## Ca_Ga substitutional defect at the 180° DW on (10-10) in wz-GaN, the zigzag inversion boundary IDB*, charge -1, one defect per 99 Å² of wall, wall moving held flat
HSE06 on r²SCAN+rVV10 geometries results
remark: not checked against measurements
barrier for the same area of wall without the defect: 3.425 eV

## Sn adatom on a free-standing 1H-WSe2 monolayer containing a single top-layer Se vacancy, where it lands from above, in a periodic sheet of 80 atoms
r²SCAN+rVV10 results
highest filled level relative to the vacuum (on the atom's side): -5.11 eV
lowest empty level relative to the vacuum (on the atom's side): -4.53 eV

## Ru(0001) (clean surface), reaction Ru(EtCp)2 → C14H17Ru* + H* (by C-H scission; Ru(EtCp)2 = bis(ethylcyclopentadienyl)ruthenium) at a full inhibitor layer of trichloro(propyl)silane (bound by Si(nPr)Cl3 → SiC3H7Cl* + 2 Cl*; 1.3 per nm²), less one molecule per cell,, 1.57 nm² cell
r²SCAN+rVV10 results
remark: not checked against measurements
transition-state energy (relative to the separated reactants): -2.50 eV
activation barrier (from the adsorbed state): 0.35 eV
shift of the transition-state energy by the inhibitor (inhibited less uninhibited surface, each at its best site): -0.21 eV
reaction energy (from the separated reactants to the adsorbed products): -3.21 eV

## W(110) (clean surface), reaction HfCp2Me2 → Hf(C5H5)2Me* + Me* (HfCp2Me2 = bis(cyclopentadienyl)dimethylhafnium) at a full inhibitor layer of acetic acid (bound by AcOH → C2H3O2* + ½ H2; 7.4 per nm²), 1.48 nm² cell, gas at 10 Pa
transition-state theory on rev-vdW-DF2//r²SCAN+rVV10 results
remark: not checked against measurements; from a constrained structure, not a true saddle; the final products' energy is unknown; with estimated vibrations
log10 of the net rate per site in s⁻¹, ignoring competing reactions (150 °C): -84.4
log10 of the net rate per site in s⁻¹, ignoring competing reactions (250 °C): -69.0
log10 of the net rate per site in s⁻¹, ignoring competing reactions (350 °C): -58.6

## amorphous SiO2 with 4.1 OH per 100 Å² of surface, reaction O-[C4H12NSi]* + HfCp2Me2 → O-Hf(C5H5)2Me* + [C4H12NSi]Me (HfCp2Me2 = bis(cyclopentadienyl)dimethylhafnium) at a full inhibitor layer of bis(dimethylamino)dimethylsilane (bound by SiMe2(NMe2)2 + H* → SiC4H12N* + C2H7N; 2.1 per nm²), less one molecule per cell,, 1.45 nm² cell
ωB97M-V//r²SCAN+rVV10 results
remark: not checked against measurements; a higher saddle may lie on the way; from a constrained structure, not a true saddle; one patch of a glass that a learned potential made; the reference layer relaxed to a lower form; the slab has a lower form
transition-state energy (relative to the separated reactants): 2.07 eV
activation barrier (from the adsorbed state): 3.03 eV

## gas-phase dissociation ZrCpBr → ZrBr + Cp
B2GP-PLYP-D3(BJ)//ωB97X-D3(BJ) results
remark: not checked against measurements; a ground state's spin is unsure
bond dissociation energy at 0 K: 5.22 eV

## isolated neutral In–Tl atom pair, lowest electronic state found, head-on collision, by centre-of-mass energy
scalar-relativistic MP2 results
remark: not checked against measurements; lacks spin-orbit coupling, which matters here
distance of closest approach (at 1 eV): 2.173 Å
distance of closest approach (at 3 eV): 2.032 Å
distance of closest approach (at 10 eV): 1.803 Å
distance of closest approach (at 30 eV): 1.560 Å
distance of closest approach (at 100 eV): 1.285 Å

## Si(100)-(2×1) with Cl-Si-Si-Cl dimers versus OH-terminated amorphous SiO2 (4.1 groups/nm²), initial uptake of SiHCl3 with no inhibitor, precursor at 10 Pa
transition-state theory on rev-vdW-DF2//r²SCAN+rVV10 (no better than guessing on published processes) results
remark: this method missed its lab check on sticking probabilities; first steps on ideal surfaces, not a film's selectivity; one patch of a glass that a learned potential made; the limits are for a further step that takes 1 s or no time; the slab has a lower form; this approach missed its lab check on selectivity; uptake on Cl-terminated Si may be too high
lower limit of log10 of the uptake rate on Cl-terminated Si over that on SiO2 (400 °C): -22.8
lower limit of log10 of the uptake rate on Cl-terminated Si over that on SiO2 (500 °C): -21.4
lower limit of log10 of the uptake rate on Cl-terminated Si over that on SiO2 (600 °C): -20.3
upper limit of log10 of the uptake rate on Cl-terminated Si over that on SiO2 (400 °C): -9.1
upper limit of log10 of the uptake rate on Cl-terminated Si over that on SiO2 (500 °C): -7.7
upper limit of log10 of the uptake rate on Cl-terminated Si over that on SiO2 (600 °C): -6.7

## β-Si3N4 (0001) with surface densities of 6.0 nm⁻² for NH2 and 6.0 nm⁻² for NH, C atom (in C8H10O2Ru; bonded to 3 C and Ru; one of 2 alike) of the adsorbed product of the step Ru(dmbd)(CO)3 → Ru(dmbd)(CO)2* + CO (dmbd = 2,3-dimethylbutadiene), coverage 0.67 per nm²
PBEsol ΔSCF on r²SCAN+rVV10 geometries results
remark: its lab check passed, but had no case like this; the product may have lower forms
core-level C 1s binding energy (from the vacuum level of the adsorbate-free surface, calibrated to one measured line): 289.09 eV

## gaseous TaH5, name: tantalum pentahydride
binary-encounter-Bethe (BEB) theory on Hartree-Fock orbitals with an ωB97M-V threshold results
remark: not checked against measurements; Hartree-Fock's electronic state may differ from DFT's
total electron-impact ionization cross section at 12 eV: 0.243 Å²
total electron-impact ionization cross section at 15 eV: 1.46 Å²
total electron-impact ionization cross section at 20 eV: 3.59 Å²
total electron-impact ionization cross section at 30 eV: 5.97 Å²
total electron-impact ionization cross section at 50 eV: 7.31 Å²
total electron-impact ionization cross section at 70 eV: 7.38 Å²

## gaseous In(NMe3), name: (trimethylamine)indium
ωB97M-V//ωB97X-D3(BJ) results
remark: not checked against measurements; more diffuse functions might bind the anion more; the ion is at best metastable
anion vertical detachment energy: -0.03 eV

## TiN(111), with a full layer of NH in the places of the next N, reaction N-H* + TiCl4 → N-TiCl3* + HCl (first ligand exchange), 0.93 nm² cell
rev-vdW-DF2//r²SCAN+rVV10 results
remark: not checked against measurements
adsorption energy before reaction (negative if bound): -0.89 eV
reaction energy (from the separated reactants to the separated products): -0.41 eV
reaction energy (from the separated reactants to the separated products, at the best site found): -0.69 eV
reaction energy (from the separated reactants to the adsorbed products, before desorption): -0.80 eV
desorption energy of the gaseous product: 0.39 eV